Simulation summary

a freestanding (110)-oriented rutile TiO2 (P42/mnm) film 6 cation layers thick (unpassivated slab, 2×1 in-plane supercell, 1 La in place of Ti and 1 H interstitial per 38 Å², dopants in the outermost cation plane) was studied in r2SCAN+rVV10 (remark: not checked against measurements), where its solution energy (taking up hexagonal La2O3 and H2O and giving off rutile TiO2) equals -0.306 eV per La and its E_vac offset change vs. undoped film (dopant-side face − far face) equals -2.71 eV.
Within r2SCAN+rVV10, the hydroxylated MgO(111) surface (13.1 bridging OH per nm²) after adsorption of 2.2 HCl per nm² (simulation cell with a 0.92 nm² cross-section parallel to the surface) is found to have an E_HOMO of the slab's top half (vs. vacuum level) of -6.45 eV and a CBM of the slab's upper half vs. vacuum of -1.74 eV.
Within r2SCAN+rVV10//rev-vdW-DF2, the reaction 5 Ti(C6H6)2(g) + 3 SiH3CH3(g) → Ti5Si3(s) + 10 C6H6(g) + 3/2 C2H4(g) + 6 H2(g) (remark: this method missed its lab check, putting depositions too far uphill) is found to have an electronic contribution to the reaction energy of -2.92 eV, a ΔG_rxn (200 °C, each gas at 1 bar) of -8.81 eV, a ΔG_rxn (300 °C, each gas at 1 bar) of -9.96 eV and a ΔG_rxn (400 °C, each gas at 1 bar) of -11.11 eV.
Within HSE06 ΔSCF on r2SCAN+rVV10 geometries, an N atom (in C4H13N2Si; bonded to 2 C and Si) of the adsorbed product of the step O-H* + SiH(NMe2)3 → O-SiH(NMe2)2* + HNMe2 on Ge(100)-(2×1):H,OH with one of each on every dimer and all OH along the same edge of the row (adsorbed at a surface density of 0.78 × 10¹⁴ per cm²) (remark: its lab check passed, but had no case like this; the product may have lower forms) is found to have a N 1s binding energy (referenced to the vacuum level of the adsorbate-free surface, calibrated to one measured line) of 403.01 eV.